Simulation summary

According to GGA-PBEsol, Ga7N4P3 (R3m) (+3% uniaxial strain along [0001]) has an average transverse strain of -0.692 %.
According to GGA-PBEsol, rhombohedral lithium niobium bismuth oxide Li2NbBiO6 (No. 148) (-0.75% uniaxial strain along [0001]) has an average transverse strain of 0.248 %.
At the GGA-PBEsol level, tetragonal potassium lanthanum hafnium oxide KLaHf2O6 (No. 121) (+1.5% uniaxial strain along [001]) shows an average transverse strain of -0.430 %.
At the GGA-PBEsol level, trigonal copper indium oxide (No. 156) (+3% uniaxial strain along [0001]) shows an average transverse strain of -0.756 %.
According to GGA-PBEsol, trigonal intermetallic Co2NiAg (No. 156) (-0.5% uniaxial strain along [0001]) has an average transverse strain of 0.112 %.
According to GGA-PBEsol, tetragonal iron diantimonide (No. 140) (-1% uniaxial strain along [001]) has an average transverse strain of 0.261 %.
According to r²SCAN, calcite-type iron carbonate (-3% uniaxial strain along [1-100]) has an average transverse strain of 1.148 %.
According to PBE+D3(BJ), 2H-tungsten diselenide (-1.2% uniaxial strain along [0001]) has an average transverse strain of 0.075 %.
According to GGA-PBEsol, MnZn3 (P63/mmc) (+2% uniaxial strain along [1-100]) has an average transverse strain of -0.575 %.
According to GGA-PBEsol, trigonal PbSi5C3Ge3 (No. 156) (+0.75% uniaxial strain along [1-100]) has an average transverse strain of -0.168 %.
At the GGA-PBE level, LaAlO3 (I4/mcm) (+2% uniaxial strain along [001]) shows an average transverse strain of -0.554 %.
At the GGA-PBEsol level, monoclinic intermetallic V2Co3Cu3 (No. 12) (-1.5% uniaxial strain along [001]) (remark: doubtful) shows an average transverse strain of 0.572 %.
At the GGA-PBE level, tetragonal InBN2 (No. 115) (+1.5% uniaxial strain along [110]) shows an average transverse strain of -0.456 %.
According to GGA-PBEsol, tetragonal intermetallic Al2CoCu (No. 123) (+2.4% uniaxial strain along [110]) has an average transverse strain of -0.746 %.
At the r²SCAN level, HfTi2V2N5 (R-3m) (-0.8% uniaxial strain along [0001]) shows an average transverse strain of 0.257 %.
According to PBE+D3(BJ), In4Te2SeS (P3m1) (+1% uniaxial strain along [11-20]) has an average transverse strain of -0.307 %.
According to GGA-PBEsol, tetragonal ordered Sc0.5In0.5N (No. 123) (+3% uniaxial strain along [001]) has an average transverse strain of -0.745 %.
According to r²SCAN, rhombohedral SrCa2P2O8 (No. 166) (+2.4% uniaxial strain along [0001]) has an average transverse strain of -0.592 %.
According to GGA-PBE, tetragonal FeSrCO2 (No. 123) (-0.75% uniaxial strain along [001]) has an average transverse strain of 0.151 %.
According to GGA-PBEsol, Ag6InSn (P4/mmm) (-1% uniaxial strain along [001]) has an average transverse strain of 0.439 %.
At the GGA-PBEsol level, hexagonal ZrCo6SiGe5 (No. 187) (+1% uniaxial strain along [1-100]) shows an average transverse strain of -0.212 %.
At the GGA-PBEsol level, tetragonal barium nickel sulfide BaNiS2 (No. 129) (-2% uniaxial strain along [110]) shows an average transverse strain of 0.387 %.
According to GGA-PBEsol, 6H-ZnSe (P63mc) (-1.5% uniaxial strain along [1-100]) has an average transverse strain of 0.454 %.
At the PBE+D3(BJ) level, trigonal ordered InTe0.25Se0.375S0.375 (No. 156) (+0.8% uniaxial strain along [1-100]) shows an average transverse strain of -0.215 %.
According to GGA-PBE, trigonal Si3Ge2Sn (No. 156) (-1% uniaxial strain along [0001]) has an average transverse strain of 0.189 %.
At the GGA-PBEsol level, hexagonal ordered W0.25Mo0.75N (No. 187) (-4.5% uniaxial strain along [0001]) shows an average transverse strain of 1.338 %.
At the LDA level, tetragonal ZnMn6GeC2 (No. 123) (+1% uniaxial strain along [001]) shows an average transverse strain of -0.174 %.
According to GGA-PBEsol, tetragonal intermetallic Y2PdInSn4 (No. 123) (-3% uniaxial strain along [110]) has an average transverse strain of 1.020 %.
According to GGA-PBE, tetragonal strontium niobium titanium oxide Sr2NbTiO6 (No. 123) (-0.8% uniaxial strain along [001]) has an average transverse strain of 0.168 %.
At the r2SCAN+D3(BJ) level, hexagonal bismuth tellurochloride (No. 186) (+0.75% uniaxial strain along [0001]) shows an average transverse strain of -0.122 %.
According to GGA-PBEsol, tetragonal ZrOS (P4/nmm) (+2% uniaxial strain along [110]) has an average transverse strain of -0.502 %.
According to r²SCAN, rhombohedral zirconium molybdenum carbide Zr4MoC5 (No. 166) (+0.8% uniaxial strain along [0001]) has an average transverse strain of -0.188 %.